Relaxed structures from a DFT study of the reaction Si3H8* → SiH3SiH2SiH2* + H* on Si-terminated TaSi2(10-12) precovered with 9.2 Cl per nm²

They can include metastable forms and reference structures, such as a clean host or a free molecule. Learned potentials proposed many of the starting structures, and made any amorphous part.

A slab (Cl14Si60Ta27), relaxed in rev-vdW-DF2 with the first 45 atoms held:
101
Lattice="14.3049 0 0 -4.6427 10.6756 0 0 0 27.5" pbc="T T F"
Si 10.787 1.638 6
Si 6.519 2.264 6.038
Si -0.298 5.197 6
Si 9.74 5.822 6.038
Si 2.923 8.755 6
Si -1.344 9.381 6.038
Si 13.721 0.529 6.488
Si 2.636 4.087 6.488
Si 5.857 7.646 6.488
Ta 8.317 0.564 6.88
Si 4.068 1.101 6.86
Ta 11.538 4.123 6.88
Si 7.289 4.66 6.86
Ta 0.454 7.681 6.88
Si 10.509 8.218 6.86
Ta 0.257 3.004 7.31
Ta 3.478 6.563 7.31
Ta 6.698 10.121 7.31
Ta 1.67 0.107 7.74
Ta 4.891 3.665 7.74
Ta 8.112 7.224 7.74
Si 9.069 3.049 7.759
Si -2.015 6.607 7.759
Si 1.205 10.166 7.759
Si 12.182 1.921 8.132
Si 1.098 5.48 8.132
Si 4.319 9.038 8.132
Si 6.761 2.045 8.581
Si 2.493 2.671 8.62
Si 9.981 5.604 8.581
Si 5.714 6.229 8.62
Si -1.103 9.162 8.581
Si 8.935 9.788 8.62
Si 9.695 0.936 9.069
Si -1.389 4.494 9.069
Si 1.831 8.053 9.069
Si 0.042 1.508 9.442
Si 3.263 5.067 9.442
Si 6.483 8.625 9.442
Ta 4.291 0.971 9.461
Ta 7.512 4.53 9.461
Ta 10.733 8.088 9.461
Ta 10.536 3.411 9.891
Ta -0.548 6.97 9.891
Ta 2.672 10.528 9.891
Ta 11.948 0.511 10.299
Si 5.047 3.467 10.312
Ta 0.883 4.079 10.321
Si 8.285 7.022 10.322
Ta 4.074 7.625 10.269
Si -2.812 10.602 10.337
Si 11.393 5.885 10.648
Si 8.176 2.328 10.673
Si 0.33 9.404 10.733
Si 5.924 6.022 11.236
Si 1.696 6.687 11.163
Si 2.681 2.475 11.321
Si 12.776 3.086 11.252
Si 9.109 9.585 11.259
Si 4.913 10.211 11.276
Si 5.702 1.393 11.632
Si 8.861 4.959 11.716
Si -2.158 8.5 11.79
Ta 3.538 5.016 11.932
Ta 0.264 1.401 11.98
Ta 6.687 8.507 11.968
Si 10.362 1.877 12.079
Si -0.743 5.457 12.079
Si 2.521 9.056 12.118
Ta 3.379 0.22 12.445
Ta 6.555 3.805 12.387
Ta 9.79 7.349 12.402
Ta 7.896 0.939 12.824
Ta 11.103 4.452 12.783
Si 1.248 4.497 12.947
Si 4.346 7.569 12.873
Si 12.266 0.84 13.046
Ta 0.171 7.925 12.974
Si 7.443 6.39 13.145
Si -3.653 9.979 13.207
Si 4.178 2.847 13.281
Si 8.95 3.204 13.518
Si -2.262 6.648 13.472
Si 0.985 10.495 13.611
Si 2.321 6.557 13.835
Cl 0.611 2.796 14.146
Si 6.458 9.721 14.189
Cl 6.596 5.131 14.715
Cl 9.799 8.611 14.692
Cl 4.507 10.531 14.807
Cl 2.579 0.018 14.871
Cl 6.503 1.427 14.98
Cl -1.184 7.285 15.176
Cl 3.753 3.039 15.334
Cl 1.185 9.103 15.264
Si 10.949 4.289 15.4
Cl 9.143 3.051 15.925
Cl 2.671 6.214 15.879
Cl 6.988 9.243 16.147
Cl 12.388 3.224 16.467
Cl 10.435 5.885 16.642
